{"formula": "NaCd2InSe3S", "sg": "No. 8", "xc": "WC", "theoretical energy gap [eV]": 0.9}
{"formula": "Nb2AlC", "sg": "R3m", "experiment": "Nb2AlC (MAX phase): band gap = 0 eV (metallic, no gap)", "xc": "DFT-PBEsol", "theoretical energy gap [eV]": 0.0}
{"formula": "Nb6C2O3N", "sg": "No. 8", "xc": "PBEsol+DMFT", "theoretical energy gap [eV]": 0.0}
{"formula": "Ra3SrO4", "sg": "Cmmm", "xc": "DD-RSH-CAM", "theoretical energy gap [eV]": 4.4}
{"formula": "MnGa", "sg": "P213", "case": "at 5 GPa", "xc": "DFT-HSE06", "theoretical energy gap [eV]": 0.0}
{"formula": "TeSbI", "sg": "No. 11", "experiment": "TeSbI (phase not stated): optical gap = 1.28 eV (in the basal plane, light polarised E perpendicular to c)", "xc": "DD-PBE0", "theoretical energy gap [eV]": 1.3}
{"formula": "ordered HgSe0.8Te0.2", "sg": "No. 166", "xc": "DFT-HSE06", "theoretical energy gap [eV]": 0.0}
{"formula": "2H-SiC", "sg": "P63mc", "case": "+2.4% biaxial strain in the (11-20) plane", "experiment": "unstrained SiC (2H, P63mc): band gap = 3.3 eV (298 K, indirect, approximate)", "xc": "WC", "theoretical energy gap [eV]": 2.0}
{"formula": "W2Mo4RuAg", "sg": "No. 47", "xc": "DFT-HSE06", "theoretical energy gap [eV]": 0.0}
{"formula": "YAgSi", "sg": "No. 187", "xc": "DFT-HSE06", "theoretical energy gap [eV]": 0.0}
{"formula": "ZrPtS3Te", "sg": "No. 156", "case": "+1% biaxial strain in the (0001) plane, other dimensions held", "xc": "HSEsol+SOC", "theoretical energy gap [eV]": 0.6}
{"formula": "ZnSiN2", "sg": "R-3m", "case": "+0.5% uniaxial strain along [0001]", "xc": "optB88-vdW", "theoretical energy gap [eV]": 2.5}